* YNb2Co2 (space group I4/mmm, #139): r2SCAN intensity reflection coefficient at 450 nm 57 %, intensity reflection coefficient at 550 nm 52 %, intensity reflection coefficient at 633 nm 49 %, intensity reflection coefficient at 650 nm 49 %
* TaV2Te6 (space group C2/m, #12): r2SCAN+rVV10 G 21.6 GPa, Young's modulus E 53.7 GPa, Poisson ratio 0.24, density ρ 7.36 g/cm3, bulk modulus of elasticity 33.2 GPa, universal anisotropy factor AU 1.3